DFT results

## (100)-oriented orthorhombic Al$_3$Ni$_5$ surface (space group Pbam), film thickness 12.4 Å
PBEsol results
surface energy γ: 2.4 J/m^2

## (10$\bar{1}$0)-oriented hexagonal Al$_3$Ge$_2$Mg$_3$Pt surface (space group P$\bar{6}$2m), film thickness 5.8 Å
PET-OMAD-S (machine-learned potential) results
surface energy γ: 1.0 J/m^2

## (10$\bar{1}$0)-oriented trigonal Ag$_2$AlY$_3$ surface (space group P$\bar{3}$m1), film thickness 4.4 Å
r2SCAN results
surface energy γ: 1.2 J/m^2

## (100)-oriented tetragonal AgCu$_7$ surface (space group I4/mmm), film thickness 9.1 Å
EAM (force field) results
surface energy γ: 1.2 J/m^2

## (11$\bar{2}$0)-oriented rhombohedral Ni$_4$Pt$_3$ surface (space group R3m), film thickness 4.0 Å
PBEsol results
surface energy γ: 2.4 J/m^2

## (100)-oriented orthorhombic Co$_2$Sc$_2$Zn surface (space group Immm), film thickness 7.9 Å
r2SCAN results
surface energy γ: 1.8 J/m^2

## Ra2AsI (space group R-3m), (11-20) surface, 4.9 Å film
r2SCAN+D3(BJ)-ATM results
surface energy γ: 0.5 J/m^2

## (10$\bar{1}$1)-oriented trigonal As$_2$Ca$_2$Ra surface (space group P$\bar{3}$m1), film thickness 11.2 Å
PET-MAD-S 1.6 (machine-learned potential) results
surface energy γ: 0.5 J/m^2

## (110)-oriented orthorhombic Ag$_2$BaSe$_2$SiTe$_2$ surface (space group Fmm2), film thickness 10.9 Å
r2SCAN results
surface energy γ: 0.2 J/m^2

## (110)-oriented tetragonal CuGaY$_2$ surface (space group P4/mmm), film thickness 7.3 Å
PBEsol results
surface energy γ: 1.2 J/m^2

## Ag2CdSiTe4 (space group I-42m), (100) surface, 12.5 Å film
PBEsol results
surface energy γ: 0.4 J/m^2

## RbAu2AsS4 (space group I222), (100) surface, 9.3 Å film
HISS results
remark: doubtful: it includes the strain energy of another functional's geometry
surface energy γ: 0.3 J/m^2

## (100)-oriented tetragonal Cu$_3$Pt surface (space group I4/mmm), film thickness 7.4 Å
r2SCAN+D3(BJ)+SOC results
remark: doubtful: it includes the strain energy of another functional's geometry
surface energy γ: 2.4 J/m^2

## (100)-oriented tetragonal Fe$_2$NaSb$_2$ surface (space group I4/mmm), film thickness 3.5 Å
SevenNet-l3i5 (machine-learned potential) results
surface energy γ: 0.7 J/m^2

## Y3CuAl5 (space group P-62m), (10-10) surface, 18.1 Å film
PBEsol results
surface energy γ: 1.4 J/m^2

## (010)-oriented orthorhombic PtSiY$_2$ surface (space group Amm2), film thickness 5.9 Å
r2SCAN+SOC results
surface energy γ: 1.5 J/m^2

## SrBeAsH (space group P3m1), (11-20) surface, 4.0 Å film
PBEsol+D3(BJ) results
remark: doubtful: it includes the strain energy of another functional's geometry
surface energy γ: 1.2 J/m^2

## TiNb2Cu (space group P4mm), (110) surface, 4.6 Å film
r2SCAN+rVV10 results
surface energy γ: 2.3 J/m^2

## (110)-oriented tetragonal Ru$_3$Ta$_5$ surface (space group P4/mmm), film thickness 9.0 Å
r2SCAN results
surface energy γ: 2.5 J/m^2

## (001)-oriented monoclinic N$_5$Zr$_4$ surface (space group C2/m), film thickness 6.8 Å
r2SCAN results
surface energy γ: 1.4 J/m^2

## (10$\bar{1}$0)-oriented hexagonal PtSiZr surface (space group P6$_3$mc), film thickness 7.3 Å
HSE12s results
remark: doubtful: it includes the strain energy of another functional's geometry
surface energy γ: 2.3 J/m^2

## (001)-oriented orthorhombic MgN$_5$Ti$_4$ surface (space group Immm), film thickness 7.5 Å
HISS results
remark: doubtful: it includes the strain energy of another functional's geometry
surface energy γ: 3.4 J/m^2

## (001)-oriented orthorhombic Mo$_2$Si$_6$W surface (space group Fmmm), film thickness 13.6 Å
LDA results
remark: doubtful: it includes the strain energy of another functional's geometry
surface energy γ: 2.5 J/m^2

## (100)-oriented monoclinic Mn$_2$Zn$_5$ surface (space group C2/c), film thickness 11.7 Å
HISS results
remark: not the ground state; doubtful: it includes the strain energy of another functional's geometry
surface energy γ: 1.1 J/m^2

## (100)-oriented famatinite-type In$_{0.25}$Ga$_{0.75}$N surface, film thickness 11.6 Å
r2SCAN results
surface energy γ: 2.4 J/m^2

## CaPt2GeSi (space group P4/nmm), (100) surface, 12.7 Å film
r2SCAN results
surface energy γ: 0.9 J/m^2

## (001)-oriented monoclinic GdP$_5$ surface (space group P2$_1$/m), film thickness 15.5 Å
r2SCAN results
remark: doubtful: the cells may differ in a second way, such as a distortion that only some of them made, so their differences needn't come from the stated change
surface energy γ: 1.1 J/m^2

## (0001)-oriented hexagonal AgPd$_3$ surface (space group P6$_3$/mmc), film thickness 4.6 Å
vdW-DF-cx results
remark: doubtful: it includes the strain energy of another functional's geometry
surface energy γ: 1.7 J/m^2

## (101)-oriented tetragonal V$_8$W surface (space group I4/mmm), film thickness 5.7 Å
PBEsol results
surface energy γ: 3.0 J/m^2

## ZrOsAs (space group P-62m), (10-10) surface, 17.0 Å film
PBEsol results
surface energy γ: 2.3 J/m^2

## (010)-oriented orthorhombic AlCa$_2$Si surface (space group Amm2), film thickness 6.6 Å
LDA results
surface energy γ: 1.0 J/m^2

## CaCu2GeSe4 (space group I-42m), (100) surface, 15.2 Å film
PBEsol results
surface energy γ: 0.6 J/m^2